Crystal  Symmetry  System  Method  Remark  Result
gallium mononitride  -  scandium-nitrogen pair (Sc_Ga–N_i), charge 0, spin 1/2, about C1 symmetry, nucleus: Sc with 5 N at 2.01 to 2.16 Å, part of the defect, 2.01 Å from the atom with the most spin  PBEsol on HSE06 geometries  not checked against measurements  ⁴⁵Sc quadrupolar coupling constant C_Q 23.1 MHz
monoclinic hafnium(IV) oxide  P21/c, #14  scandium-silicon pair (Sc_Hf–Si_Hf), charge -2, spin 1/2, about C1 symmetry, nucleus: Sc with 7 O at 2.05 to 2.31 Å, part of the defect, 2.88 Å from the atom with the most spin  HSE  not checked against measurements  ⁴⁵Sc quadrupolar coupling constant C_Q -10.6 MHz; EFG asymmetry parameter η 0.63
4H-SiC  P63mc  B on Si's site next to Sc on Si's site, 4H polytype, charge -1, spin 1/2, on the hexagonal site of Si and the quasi-cubic site of Si, about Cs symmetry, nucleus: Sc with 5 C at 2.09 to 2.81 Å, part of the defect, 2.15 Å from the atom with the most spin  r²SCAN on HSE06 geometries  not checked against measurements  ⁴⁵Sc quadrupolar coupling constant C_Q 13.8 MHz
HfZrO4  Pc  N on O's site next to Sc on Hf's site, polar orthorhombic phase, Hf and Zr in alternate (001) planes, charge +1, spin 1/2, on the O site with 2 Hf and 1 Zr at a mean 2.11 Å, about C1 symmetry, nucleus: Sc with 6 O at 2.00 to 2.27 Å and 1 N at 2.08 Å, part of the defect, 2.08 Å from the atom with the most spin  HSE  not checked against measurements  ⁴⁵Sc quadrupolar coupling constant C_Q 24.3 MHz; EFG asymmetry parameter η 0.38